Calculated properties

According to rev-vdW-DF2, an ordered monolayer of the thiol C7H8S (R-SH → RS* + ½ H2, R = benzyl) on adsorbate-free Ta(110) surface (areal density 4.35 nm⁻², 2-molecule supercell) (remark: this kind of calculation missed its lab check; such tilts were far too large; a packing with broken molecules is lower, so the layer may not last) has an average chain tilt angle with respect to the surface normal of 45.5 deg.
At the rev-vdW-DF2 level, Ta(CH$_3$)$_3$Cl(a) → Ta(CH$_3$)$_2$Cl(a) + CH$_3$(a) on Al-terminated Al$_3$Ta(110) with 2.9 adsorbed C$_2$H$_5$ per nm² (periodic surface cell of 1.4 square nanometres) (remark: this method puts whole depositions too far uphill) shows a reaction energy relative to isolated adsorbed species, without coadsorbate interactions of 0.03 eV.
According to r2SCAN meta-GGA, an O atom (bonded to 1 Ga and 3 Zn; 3.65 Å from the defect) at interstitial H (charge -1; as H on metal; nearest metals Zn at 1.7 Å, Zn at 1.7 Å, In at 3.2 Å, In at 3.2 Å and Zn at 3.5 Å) in amorphous indium gallium zinc oxide with an atomic ratio of In:Ga:Zn = 2:1:2 (remark: such values missed their lab check; a learned potential made the glass; usually not the lowest form at this charge; the sign means little, as η is near 1) has a ¹⁷O QCC (C_Q) of -2.97 MHz and a quadrupole asymmetry parameter η of 0.95.
According to r2SCAN+rVV10, a 3-atom Rh nanocluster on the (101) face of α-cristobalite SiO$_2$ carrying 2.4 Me3SiO groups/nm² and 2.4 OH groups/nm² (best structure from the search, no reaction with the substrate) (remark: this method missed its lab check; an atom lies within the surface; may include a change of the surface itself; rests on an intact structure that is metastable against reacting with the surface; the flat form isn't level) has a ΔE for detaching one adatom to infinite separation on the surface of 1.41 eV.
According to r2SCAN on r2SCAN+rVV10 geometries, the reaction Si-O + H2S → Si-SH + H-O of one molecule with one Si-O bond in organosilicate glass (SiCOH) with one methyl group to each Si (modelled as Si22C22O33H66) (at one 1.63 Å bond picked for a low transition state, with the attacked Si bonded to 3 O and 1 C, and the leaving O to 2 Si at an angle of 132° to the bond) (remark: not checked against measurements; the glass is a bond-switching model) has a pre-reactive complex energy relative to the separated reactants (free molecule and empty glass) of -0.13 eV.
At the optB86b-vdW on r2SCAN geometries level, the Pd$_{\mathrm{Si}}$ defect in titanium monosilicide (TiSi) [Pnma] (rich limits from the elemental reference phases or the onset of spontaneous vacancy formation, neglecting secondary compound phases) (remark: not checked against measurements) shows a dissolution energy of Pd from bulk Pd (Ti-rich) of -0.40 eV and a dissolution energy of Pd from bulk Pd (Si-rich) of 1.15 eV.
According to RPBE, grain-boundary diffusion of Hf along the Σ11 (113)[1-10] symmetric tilt boundary of fcc Rh (remark: the same calculation in r2SCAN missed its lab check) has a relative stability of substitutional Hf (energy above the lowest-energy Hf state there) of 0.00 eV and an energy of substitutional Hf paired with an Rh-site vacancy, relative to the lowest-energy Hf state there of 0.92 eV.
At the r2SCAN+rVV10 level, one H2 molecule in amorphous phase of HfAl$_2$O$_5$ (lowest-energy interstitial site of one cell, centre 2.29 Å from the nearest pristine host atom, shortest contact with the host H···O 2.01 Å, static configuration) (remark: a learned potential made the glass; for the intact gas, which may also react with the glass) shows a molecular Bader charge of -0.03 e, a molecular bond length of 0.745 Å, a maximum displacement magnitude among the glass matrix atoms of 0.07 Å and a ΔE$_{strain}$ of the amorphous host of 0.05 eV.
At the HSE06 hybrid DFT level, a Ge dangling bond back-bonded to three Ge atoms near the GeO$_2$/Ge(001) interface (1.5 Å into the Ge from interface 2, total charge 0, reaction: Ge-H + HF → Ge-F + H2) (remark: one path at one site in one model; the reactants have a lower arrangement; not checked against measurements) shows an energy barrier from the initial state to the transition state of 1.78 eV and a ΔE = E$_{final}$ − E$_{initial}$ of 0.13 eV.
At the r2SCAN+rVV10 level, the reaction La-O + HF → La-F + H-O of one molecule with one La-O bond in amorphous phase of La$_2$Hf$_2$O$_7$ (attack at La in 8-fold O coordination, breaking a typical 2.55 Å bond to O, which has 1 Hf and 3 La nearest neighbors and bond angles of 90°, 102° and 103° with that bond) (remark: this method missed its lab check on reaction energies; a learned potential made the glass; other bonds change too; the search is unsure in glasses with a metal; the molecule falls apart with no barrier; the attacked bond doesn't fully break) shows a Gibbs free energy of reaction at 25 °C with each gas at 1 bar of 0.04 eV, a Gibbs free energy of reaction at 400 °C with each gas at 1 bar of 0.62 eV and a Gibbs free energy of reaction at 900 °C with each gas at 1 bar of 1.38 eV.
According to TASK on r2SCAN geometries, Ge-substituted AlSb (F-43m, 1.56% Ge occupancy on the Al site, 2.7×10²⁰ cm⁻³) (without spin-orbit coupling, r2SCAN+rVV10 cell size and shape kept as before doping, periodically spaced neutral dopants) (remark: not checked against measurements) has an energy separation of the L valley from the lowest conduction band minimum in the undoped crystal of 0.373 eV, a L-valley energy shift with respect to the CB edge due to doping of 0.003 eV, a conduction band energy at the Γ point with respect to the CBM in the pristine host of 0.956 eV and a Δ(E$_Γ$ − E$_c$) of the Γ conduction valley on doping of -0.017 eV.
At the transition-state theory with Eckart tunneling on PW6B95-D3(BJ)//ωB97X-D3(BJ) level, the gas-phase CH$_3$CH$_2$I oxidative addition to Ir(Me-amd)(CO)$_2$ (product Ir(Me-amd)(C$_2$H$_5$)I(CO)$_2$) (Me-amd: N,N'-dimethylacetamidinate) (remark: the same calculation in ωB97M-V missed its lab check on rates; may be far slower at low pressure; backside and radical paths weren't searched) shows a log10 of the bimolecular rate constant in cm³/(molecule·s) at 100 °C (high-pressure limit) of -37.4, a log10 of the bimolecular rate constant in cm³/(molecule·s) at 200 °C (high-pressure limit) of -32.7, a log10 of the bimolecular rate constant in cm³/(molecule·s) at 300 °C (high-pressure limit) of -29.7 and a log10 of the bimolecular rate constant in cm³/(molecule·s) at 400 °C (high-pressure limit) of -27.5.
According to optB88-vdW//rev-vdW-DF2, the reaction AlH(CH3)2* → Al(CH3)2* + H* on Al/Sc-terminated Al3Sc(111) precovered with 2.5 (MeCp) per nm² (2.03 nm² cell) (remark: the same calculation in rev-vdW-DF2 missed its lab check on clean surfaces' barriers; the surface itself rearranges; the layer rearranges into a higher form than its reference, and a lower one may exist; may include a further rebuilding of the surface; the clean surface was searched harder than the layer; the clean surface's cell may differ in width) has a TS energy shift, covered minus clean surface, gas-referenced of 0.58 eV.
At the r2SCAN+rVV10 level, perovskite KTaO$_3$:Na (2 Na_K per 8 f.u.) (one SQS supercell relaxed to zero stress, P4/mmm symmetry) (remark: not checked against measurements; its symmetry isn't settled) shows an oxygen character of the valence-band-edge states of 1 and a Ta character of the CBM of 0.95.
At the r2SCAN meta-GGA level, the Cl$_{\mathrm{Se}}$ defect in zinc selenide (ZnSe) (most stable geometry for each charge state) (remark: not checked against measurements) shows an isotropic elastic dipole in charge state +1 with the Fermi level at the VBM (positive for lattice expansion) of 2.1 eV.
According to r2SCAN meta-GGA, a Ga atom (bonded to 4 O; 3.07 Å from the defect) at interstitial H (charge -1; as a hydroxyl; nearest metals Ga at 2.4 Å, Ga at 2.4 Å, Ga at 2.7 Å, Zn at 2.8 Å and Ga at 3.1 Å) in Ga-Zn-O in the amorphous phase (Ga:Zn at. ratio 2:1) (remark: such values missed their lab check; a learned potential made the glass; metals trap two of the electrons; includes a lasting rearrangement of the glass) has a ⁷¹Ga C_Q of -7.2 MHz and a quadrupole asymmetry parameter η of 0.34.
According to RPBE ΔSCF on r2SCAN+rVV10 geometries, a surface Ta atom (bonded to H and 5 N; 0.7 Å below the adsorbate-free surface's top heavy atom) beside intact adsorbed SiHMe3 on clean, distorted cubic TaN(100) surface (at a coverage of 0.65/nm²) (remark: its lab check passed, but had no case like this; the thin slab distorts; the surface is metastable, as it has a lower form; the slab is probably too thin, so it may be 0.4 eV off; its calibration, in a metal, may not carry over; at best metastable, as a reacted form is lower) has a BE(Ta 4f7/2) relative to the Fermi edge with single-line experimental calibration of 23.78 eV.
At the GGA-PBEsol level, the band of the symmetric Mo-N stretch of N bonded to two C and two Mo (mixed with the motion of the slab's own bonds; one mode per cell) at the reacting site before the step NMe2* → NMe* + CH3* (earlier: NMe2 is adsorbed alone) on bare molybdenum (110) substrate (slab model with a cell area of 1.1 nm²) (remark: not checked against measurements) shows an integrated IR absorption intensity per cell, polarised along the surface normal of 1.8 km/mol.
According to HSE06 hybrid DFT, a nearest-neighbor Zn$_{\mathrm{Ga}}$–V$_{\mathrm{Ga}}$ pair in gallium nitride (GaN) (charge -1, spin 3/2, about C1 symmetry, nucleus: N with 3 Ga at 1.93 Å, 3.54 Å from the atom with the most spin) has a p contribution to the site's PAW-sphere spin magnetisation of 0.518 electrons.
At the HSE06 on r2SCAN geometries level, a Ga atom (bonded to 4 O; 3.53 Å from the defect) at interstitial H (charge +1; as a hydroxyl; nearest metals Zn at 2.6 Å, In at 2.6 Å, In at 2.7 Å, In at 2.7 Å and In at 2.8 Å) in amorphous indium gallium zinc oxide with an atomic ratio of In:Ga:Zn = 5:1:3 (remark: such values missed their lab check; a learned potential made the glass) shows a ⁷¹Ga C_Q of 7.6 MHz.
At the HSE06 on r2SCAN geometries level, an In atom (with a share of the trapped electrons; neighbours O at 2.10, 2.17, 2.21 and 2.33 Å; H at 1.93 Å; nearest metal In at 2.98 Å; 1.68 Å from the defect) at an O vacancy holding one H (charge -1; as H on metal; the missing O was bonded to 3 In; nearest metals In at 1.7 Å, In at 1.8 Å, In at 2.2 Å, Zn at 3.1 Å and In at 3.2 Å) in InGaZnO$_4$ (amorphous) (remark: such values missed their lab check, which had only other elements; a learned potential made the glass; it may ionize in a larger cell; metals trap two of the electrons, and in HSE06 such forms are almost never as stable as charge +1; the sign means little, as η is near 1) shows a C_Q (e²qQ/h) of ¹¹⁵In of 236 MHz and a quadrupole asymmetry parameter η of 0.89.
At the r2SCAN+rVV10 on rev-vdW-DF2 geometries level, an ordered monolayer of the phosphonic acid C6H6F9O3P (R-PO(OH)2 → RPO3H* + H*, R = 1H,1H,2H,2H-perfluorohexyl, H* on a surface anion) on clean monoclinic ZrO$_2$(-111) (areal density 3.38 nm⁻², 3-molecule supercell) (remark: not checked against measurements) shows a reaction energy per molecule relative to the uncoated surface and gas-phase molecules (negative = favorable) of -3.80 eV.
According to HSE06-D3(BJ)//r2SCAN+rVV10, the etch step (*O)2(*SiCl)SiCl + Cl(g) → (*O)2SiCl2 + *SiCl• (Cl• breaking the Si-Si dimer bond; O inserted in two of its back bonds) on Si(100)-(2×1) passivated with one Cl per dimer atom (two per dimer) (in-plane supercell area: 1.18 nm2) (remark: not checked against measurements; without the halogen atom's spin-orbit coupling) has a pre-reaction adsorption energy, negative for a bound state of -0.21 eV.
According to ωB97M-V/SMD//B3LYP-D4, the NH$_3$-aided aqueous reaction of water with the SiGe model cluster SiH$_2$(OH)-GeH$_3$ that breaks the Si–Ge bond (with 3 extra explicit water molecules and 1 M etchant, via a direct route with no adduct, other than the lowest route identified) (remark: this method missed its lab check; ωB97M-V's barriers for Ge and SiGe are far above those from measured etch rates) has a Gibbs energy of activation at 25 °C taken as the largest increase from the reactants or any preceding minimum of 49.2 kJ/mol.